First-principles data

crystal, space group, system, functional, remark, result
a free-standing (100) film of 6 cation layers cut from polar orthorhombic (Pca21) ZrO2, -, "polar axis c, 1×2 cell, bare, doped with 1 Mg for Zr and 1 O vacancy per 51 Å² cell, dopants in the outermost cation layer", LDA on r2SCAN+rVV10 geometries, not checked against measurements; the doped film is only metastable, "energy of solution of Mg from B1 MgO, releasing monoclinic ZrO2 0.037 eV per Mg; change in the vacuum level difference across the slab relative to the undoped slab (surface closer to the dopants minus surface farther away) -0.02 eV"
the reaction MoOI3* → MoOI2* + I* on Mo/Si-terminated tetragonal MoSi2(110), -, -, harmonic transition-state theory on RPBE//rev-vdW-DF2, -, "log₁₀ of the forward rate constant k_f (s⁻¹) at 200 °C 10.2; log₁₀ of the forward rate constant k_f (s⁻¹) at 300 °C 10.6; log₁₀ of the forward rate constant k_f (s⁻¹) at 400 °C 10.9; log10 of the reverse rate constant in s⁻¹ at 300 °C, per site at unit coverages 12.2"
O vacancy holding one H in amorphous In-W oxide (In:W = 5:1), -, average over sites, HSE06 (relaxed in HSE06), "a learned potential made the glass; not checked against measurements; the RPA puts such levels lower in energy; single trapped electrons weren't searched, and may be lower in hybrids; some of its traps are shallow in r2SCAN, and may ionise in a larger cell", transition level (−/+) below E_c -0.36 eV
step in which adsorbed CH2CCH and adsorbed O react to give adsorbed CHCCH and adsorbed OH on Ir(100), -, -, harmonic transition-state theory on r2SCAN+rVV10//rev-vdW-DF2, the same calculation in rev-vdW-DF2 missed its lab check on barriers, "log10 of the forward rate coefficient in s⁻¹ per surface site at 200 °C, for unit coverages of the reactants 3.7; log10 of the forward rate coefficient in s⁻¹ per surface site at 300 °C, for unit coverages of the reactants 5.3; log10 of the forward rate coefficient in s⁻¹ per surface site at 400 °C, for unit coverages of the reactants 6.4; log10 of the reverse rate constant in s⁻¹ at 300 °C, per site at unit coverages 6.7"
interstitial O near the interface of Al2O3 on cation-terminated In0.5Ga0.5As(001), -, "6.0 Å into the In0.5Ga0.5As from interface 2, the lower cation-terminated (001) face of In0.5Ga0.5As against Al2O3, bonded to 1 As + 1 Ga + 1 In at charge +2, bonded to 2 Ga + 2 In at charge -2", HISS, one site in one model; a metastable level in HSE06; its depth differs with its charge; the same calculation in HSE06 missed its lab check, (+2/+1) charge transition level above the VBM of In0.5Ga0.5As 0.37 eV
wurtzite AlN, P63mc, "vacancy of Al next to a vacancy of N, net spin 1 μB at charge +3 and 0 μB at charge +2, in a metastable form at charge +2", DD-r2SCAN, the spin is unsure; may be a broken-symmetry spin state; such values missed their lab check, "vertical emission energy for radiative electron capture at charge state +3 4.91 eV; vertical optical transition energy for electron ionization at q = +2 6.46 eV; E_em for hole capture at q = +2 (vertical, if radiative) 0.19 eV; vertical photoionisation energy for hole release from charge state +3 1.74 eV"
V_O near the interfaces of SiO2 on polar-terminated Al0.25Ga0.75N, -, "depth 5.8 Å in a-SiO2 from interface 2 with the N face (000-1) of Al0.25Ga0.75N, site with 2 Si neighbours", DFT (r2SCAN), one site in one model; a nearby site is lower; a lower state of another sort isn't counted; not converged with the cell's size; the same calculation in HSE06 missed its lab check, (+2/0) charge transition level above the VBM of Al0.25Ga0.75N 0.68 eV
"amorphous multicomponent oxide with In, Ga and Zn cations in a mole ratio of 5:1:3", -, "O atom (neighbours Ga at 1.88 Å (which has 4 O), Zn at 2.06 Å (4 O), Zn at 2.12 Å (5 O), In at 2.25 Å (6 O)), sample 6, generated by quenching, no defect introduced, smeared by 1 eV, energy axis anchored to the peak position measured for ZnO", LAK with a full core hole on r2SCAN geometries, not checked against measurements; a learned potential made the glass, "σ_peak (O K-edge absorption, 1st of 2 peaks) 1.16 Mb; cross section at the 2nd of 2 maxima in the O K-edge NEXAFS 0.83 Mb"
amorphous In-Ga mixed oxide with a molar In-to-Ga ratio of 1:5, -, "O atom (bonded to 1 In and 2 Ga; 3.45 Å from the defect) at an O vacancy holding one H (charge +1; as H on metal; the missing O was bonded to 1 In and 2 Ga; nearest metals Ga at 1.7 Å, In at 2.1 Å, Ga at 2.3 Å, Ga at 3.2 Å and Ga at 3.4 Å)", DFT (r2SCAN), "not checked against measurements; a learned potential made the glass; without the cell's charged background, about 0.2 eV higher per unit of positive charge; with the core hole its sign may differ", "O 1s XPS binding energy shift (initial-state approximation) referenced to the mean of all O sites in the defect-free film 0.17 eV; O 1s binding energy shift in the initial-state approximation, relative to the same atom without the defect 0.04 eV"
OsAl, "Pm-3m, no. 221", Li_{Os}, DFT (r2SCAN), not checked against measurements, solution energy of Li relative to bulk Li and bulk Os 0.39 eV
In substituting for Ni in amorphous Ni50Zr50, -, average over sites, PBEsol on r2SCAN geometries, not checked against measurements; a learned potential made the glass; only 2 sites gave a value, "ΔE_sub, reference: bulk In, bulk Ni 1.10 eV"
"amorphous multicomponent oxide with In, Ga and Zn cations in a mole ratio of 2:1:3", -, "O atom (bonded to 1 Ga and 3 Zn; 3.48 Å from the defect) at an O vacancy (charge 0; the missing O was bonded to 2 In and 1 Zn; nearest metals Zn at 1.3 Å, In at 2.1 Å, In at 2.2 Å, Ga at 2.9 Å and Ga at 3.0 Å)", DFT (r2SCAN), such values missed their lab check; a learned potential made the glass, ¹⁷O NMR quadrupolar coupling parameter C_Q -2.82 MHz; electric field gradient asymmetry parameter 0.74
third intermediate in the aqueous oxidation of the Ge-Sn bond of GeF3-SnH3 (a cluster model of GeSn) by HO2⁻, -, "3 further explicit waters, etchant at 1 mol/L, multistep oxidation; at this point: adduct", B3LYP-D4/C-PCM, -, Ge–Sn(leaving group) distance 2.623 angstrom; germanium–oxygen distance in the new bond 1.858 angstrom; ∠(new ligand–central atom–leaving group) 128 degrees
the reaction Cu(P(CH3)3)(acac)* → Cu(CH3C(O)CHC(CH2)O)(P(CH3)3)* + H* on Al/Cu-terminated η2-CuAl(001) (axes b < c < a), -, acac: acetylacetonate, rev-vdW-DF2, -, "d_TS(C-H), breaking bond 1.60 angstrom; imaginary frequency of the transition state (magnitude, rigid slab) 818 cm⁻¹; net charge on the adsorbate at the saddle point (Bader partitioning) -1.74 e; ZPE correction to E_a,fwd -0.14 eV"
phosphorus-doped GaAs (F-43m) with a dopant concentration of 3.4×10²⁰ atoms/cm³ (1.56% of the arsenic replaced), -, "periodically repeated neutral dopants, lattice constants fixed at the undoped r2SCAN values, no SOC", TASK on r2SCAN geometries, not checked against measurements, impurity scattering potential for electrons (rms matrix element times cell volume) at q = 0.96 Å⁻¹ and 0.43 eV from the conduction band edge 8 eV Å³
glassy As2Se3, -, "reaction Se-Se + H2 → Se-H + H-Se of one molecule with one Se-Se bond, typical single bond, r = 2.36 Å, attacked Se (1 Se, 1 As), leaving Se (1 Se, 1 As, 108° to the bond)", rev-vdW-DF2 on r2SCAN+rVV10 geometries, the same calculation in r2SCAN+rVV10 missed its lab check on reaction energies; a learned potential made the glass, "ΔE_rxn (vs. free molecule + empty glass, negative = favourable) 0.29 eV"